Task: estimate the Boltzmann equation in r²SCAN+U result for delafossite CrCuO2.
Answer: share of the lattice thermal conductivity that is tunnelling between modes at 300 K by the Boltzmann equation in r2SCAN+U 0.00 % and mean width of the phonons, as a share of their frequency, at 300 K by the Boltzmann equation in r2SCAN+U 0.90 %

Task: estimate the Boltzmann equation in r²SCAN+U result for CsCu3O2 (space group P-3m1).
Answer: share of the lattice thermal conductivity that is tunnelling between modes at 300 K by the Boltzmann equation in r2SCAN+U 12.28 %, ratio of the best direction's lattice thermal conductivity to the worst's at 300 K by the Boltzmann equation in r2SCAN+U 3.32, lattice thermal conductivity in its worst direction at 300 K by the Boltzmann equation in r2SCAN+U 0.50 W/(m K), mean width of the phonons, as a share of their frequency, at 300 K by the Boltzmann equation in r2SCAN+U 3.95 % and mean lattice thermal conductivity in r2SCAN+U at 300 K 1.27 W/(m K)

Q: What does Boltzmann equation in r²SCAN+U give for monoclinic wolframite-type CuO4W?
A: The share of the lattice thermal conductivity that is tunnelling between modes at 300 K by the Boltzmann equation in r2SCAN+U is 4.85 % and the mean width of the phonons, as a share of their frequency, in r2SCAN+U at 300 K is 1.8 %.

Q: What does Boltzmann equation in r²SCAN+U give for Cr2Cu5O10 (space group P-1)?
A: The share of the lattice thermal conductivity that is tunnelling between modes at 300 K by the Boltzmann equation in r2SCAN+U is 14.32 % and the mean width of the phonons, as a share of their frequency, at 300 K by the Boltzmann equation in r2SCAN+U is 3.91 %.

Task: estimate the Boltzmann equation in r²SCAN+U result for MgO10P2Ti2 (space group P21/c).
Answer: share of the lattice thermal conductivity that is tunnelling between modes at 300 K by the Boltzmann equation in r2SCAN+U 10.75 %, ratio of the best direction's lattice thermal conductivity to the worst's at 300 K by the Boltzmann equation in r2SCAN+U 1.20, lattice thermal conductivity in its worst direction at 300 K by the Boltzmann equation in r2SCAN+U 5.41 W/(m K), mean width of the phonons, as a share of their frequency, at 300 K by the Boltzmann equation in r2SCAN+U 1.69 %, mean lattice thermal conductivity at 300 K by the Boltzmann equation in r2SCAN+U 5.77 W/(m K) and mean lattice thermal conductivity in r2SCAN+U at 300 K in grains of 20 nm 2.93 W/(m K)

Q: What does Boltzmann equation in r²SCAN+U give for usovite-type Ba2CaCoF14V2?
A: The share of the lattice thermal conductivity that is tunnelling between modes at 300 K by the Boltzmann equation in r2SCAN+U is 40.95 % and the mean width of the phonons, as a share of their frequency, in r2SCAN+U at 300 K is 4.7 %.

Task: estimate the Boltzmann equation in r²SCAN+U result for LiNi2O4 (space group Imma).
Answer: share of the lattice thermal conductivity that is tunnelling between modes at 300 K by the Boltzmann equation in r2SCAN+U 1.40 % and mean width of the phonons, as a share of their frequency, in r2SCAN+U at 300 K 0.7 %

Q: What does Boltzmann equation in r²SCAN+U give for Cu2NiO6Te (space group I212121)?
A: The share of the lattice thermal conductivity that is tunnelling between modes at 300 K by the Boltzmann equation in r2SCAN+U is 53.23 % and the mean width of the phonons, as a share of their frequency, at 300 K by the Boltzmann equation in r2SCAN+U is 7.68 %.

Task: estimate the Boltzmann equation in r²SCAN+U result for LuO4W (space group P2/c).
Answer: share of the lattice thermal conductivity that is tunnelling between modes at 300 K by the Boltzmann equation in r2SCAN+U 4.53 % and mean width of the phonons, as a share of their frequency, in r2SCAN+U at 300 K 2.1 %

Q: What does Boltzmann equation in r²SCAN+U give for MnO2 (space group P-31m)?
A: The share of the lattice thermal conductivity that is tunnelling between modes at 300 K by the Boltzmann equation in r2SCAN+U is 0.78 % and the mean width of the phonons, as a share of their frequency, at 300 K by the Boltzmann equation in r2SCAN+U is 0.59 %.

Q: What does Boltzmann equation in r²SCAN+U give for Cu2MgO8P2 (space group P1)?
A: The share of the lattice thermal conductivity that is tunnelling between modes at 300 K by the Boltzmann equation in r2SCAN+U is 4.58 % and the mean width of the phonons, as a share of their frequency, at 300 K by the Boltzmann equation in r2SCAN+U is 1.78 %.

Q: What does Boltzmann equation in r²SCAN+U give for MgCr2O4 (space group Fd-3m)?
A: The share of the lattice thermal conductivity that is tunnelling between modes at 300 K by the Boltzmann equation in r2SCAN+U is 1.27 % and the mean width of the phonons, as a share of their frequency, at 300 K by the Boltzmann equation in r2SCAN+U is 0.43 %.

Q: What does Boltzmann equation in r²SCAN+U give for Mg2NiNb2O8 (space group C2/c)?
A: The share of the lattice thermal conductivity that is tunnelling between modes at 300 K by the Boltzmann equation in r2SCAN+U is 10.00 % and the mean width of the phonons, as a share of their frequency, at 300 K by the Boltzmann equation in r2SCAN+U is 1.70 %.

Q: What does Boltzmann equation in r²SCAN+U give for CuO3Ta (space group C2/m)?
A: The share of the lattice thermal conductivity that is tunnelling between modes at 300 K by the Boltzmann equation in r2SCAN+U is 10.38 %, the ratio of the best direction's lattice thermal conductivity to the worst's at 300 K by the Boltzmann equation in r2SCAN+U is 2.82, the lattice thermal conductivity in its worst direction at 300 K by the Boltzmann equation in r2SCAN+U is 1.81 W/(m K), the mean width of the phonons, as a share of their frequency, at 300 K by the Boltzmann equation in r2SCAN+U is 2.95 % and the mean lattice thermal conductivity in r2SCAN+U at 300 K is 3.10 W/(m K).

Q: What does Boltzmann equation in r²SCAN+U give for Ca2MoO6Ta (space group P21/m)?
A: The share of the lattice thermal conductivity that is tunnelling between modes at 300 K by the Boltzmann equation in r2SCAN+U is 9.37 % and the mean width of the phonons, as a share of their frequency, at 300 K by the Boltzmann equation in r2SCAN+U is 1.83 %.

Task: estimate the Boltzmann equation in r²SCAN+U result for alpha-CoO6V2.
Answer: share of the lattice thermal conductivity that is tunnelling between modes at 300 K by the Boltzmann equation in r2SCAN+U 10.00 % and mean width of the phonons, as a share of their frequency, at 300 K by the Boltzmann equation in r2SCAN+U 3.50 %

Q: What does Boltzmann equation in r²SCAN+U give for pseudolyonsite (Cu3O8V2)?
A: The share of the lattice thermal conductivity that is tunnelling between modes at 300 K by the Boltzmann equation in r2SCAN+U is 8.60 % and the mean width of the phonons, as a share of their frequency, at 300 K by the Boltzmann equation in r2SCAN+U is 2.03 %.

Task: estimate the Boltzmann equation in r²SCAN+U result for MgO2V (space group R-3m).
Answer: share of the lattice thermal conductivity that is tunnelling between modes at 300 K by the Boltzmann equation in r2SCAN+U 0.53 % and mean width of the phonons, as a share of their frequency, at 300 K by the Boltzmann equation in r2SCAN+U 0.62 %

Task: estimate the Boltzmann equation in r²SCAN+U result for FeO6S2 (space group P-1).
Answer: share of the lattice thermal conductivity that is tunnelling between modes at 300 K by the Boltzmann equation in r2SCAN+U 15.05 % and mean width of the phonons, as a share of their frequency, in r2SCAN+U at 300 K 3.8 %

Task: estimate the Boltzmann equation in r²SCAN+U result for monoclinic NaNiO2.
Answer: share of the lattice thermal conductivity that is tunnelling between modes at 300 K by the Boltzmann equation in r2SCAN+U 1.00 % and mean width of the phonons, as a share of their frequency, at 300 K by the Boltzmann equation in r2SCAN+U 1.60 %

Task: estimate the Boltzmann equation in r²SCAN+U result for alpha-CuGaO2.
Answer: share of the lattice thermal conductivity that is tunnelling between modes at 300 K by the Boltzmann equation in r2SCAN+U 1.00 % and mean width of the phonons, as a share of their frequency, at 300 K by the Boltzmann equation in r2SCAN+U 1.90 %

Q: What does Boltzmann equation in r²SCAN+U give for CoLi2O2 (space group P-3m1)?
A: The share of the lattice thermal conductivity that is tunnelling between modes at 300 K by the Boltzmann equation in r2SCAN+U is 3.74 % and the mean width of the phonons, as a share of their frequency, at 300 K by the Boltzmann equation in r2SCAN+U is 2.45 %.

Q: What does Boltzmann equation in r²SCAN+U give for Cu6O8Ti (space group I422)?
A: The share of the lattice thermal conductivity that is tunnelling between modes at 300 K by the Boltzmann equation in r2SCAN+U is 6.47 % and the mean width of the phonons, as a share of their frequency, in r2SCAN+U at 300 K is 2.4 %.

Q: What does Boltzmann equation in r²SCAN+U give for Bi4Fe3MnO12 (space group P1)?
A: The share of the lattice thermal conductivity that is tunnelling between modes at 300 K by the Boltzmann equation in r2SCAN+U is 24.57 % and the mean width of the phonons, as a share of their frequency, at 300 K by the Boltzmann equation in r2SCAN+U is 4.85 %.

Q: What does Boltzmann equation in r²SCAN+U give for In2O7V2 (space group C2/m)?
A: The share of the lattice thermal conductivity that is tunnelling between modes at 300 K by the Boltzmann equation in r2SCAN+U is 11.48 % and the mean width of the phonons, as a share of their frequency, at 300 K by the Boltzmann equation in r2SCAN+U is 3.71 %.

Q: What does Boltzmann equation in r²SCAN+U give for Al2CuO4 (space group I41/amd)?
A: The share of the lattice thermal conductivity that is tunnelling between modes at 300 K by the Boltzmann equation in r2SCAN+U is 12.00 % and the mean width of the phonons, as a share of their frequency, at 300 K by the Boltzmann equation in r2SCAN+U is 2.42 %.

Q: What does Boltzmann equation in r²SCAN+U give for CoAs2O6 (space group P-31m)?
A: The share of the lattice thermal conductivity that is tunnelling between modes at 300 K by the Boltzmann equation in r2SCAN+U is 1.24 % and the mean width of the phonons, as a share of their frequency, at 300 K by the Boltzmann equation in r2SCAN+U is 0.87 %.

Q: What does Boltzmann equation in r²SCAN+U give for FeNi2O24P6Ti3 (space group R3)?
A: The share of the lattice thermal conductivity that is tunnelling between modes at 300 K by the Boltzmann equation in r2SCAN+U is 28.20 % and the mean width of the phonons, as a share of their frequency, at 300 K by the Boltzmann equation in r2SCAN+U is 2.83 %.

Task: estimate the Boltzmann equation in r²SCAN+U result for AsBiNiO5 (space group P-1).
Answer: share of the lattice thermal conductivity that is tunnelling between modes at 300 K by the Boltzmann equation in r2SCAN+U 4.91 % and mean width of the phonons, as a share of their frequency, at 300 K by the Boltzmann equation in r2SCAN+U 1.92 %

Q: What does Boltzmann equation in r²SCAN+U give for spinel Cu2GeO4 (space group I41/amd)?
A: The share of the lattice thermal conductivity that is tunnelling between modes at 300 K by the Boltzmann equation in r2SCAN+U is 3.00 % and the mean width of the phonons, as a share of their frequency, at 300 K by the Boltzmann equation in r2SCAN+U is 1.10 %.

Task: estimate the Boltzmann equation in r²SCAN+U result for wurtzite CoO (space group P63mc).
Answer: share of the lattice thermal conductivity that is tunnelling between modes at 300 K by the Boltzmann equation in r2SCAN+U 0.13 % and mean width of the phonons, as a share of their frequency, in r2SCAN+U at 300 K 0.7 %

Task: estimate the Boltzmann equation in r²SCAN+U result for Ca3Ge3Ni2O12 (space group C2/c).
Answer: share of the lattice thermal conductivity that is tunnelling between modes at 300 K by the Boltzmann equation in r2SCAN+U 20.55 % and mean width of the phonons, as a share of their frequency, at 300 K by the Boltzmann equation in r2SCAN+U 1.75 %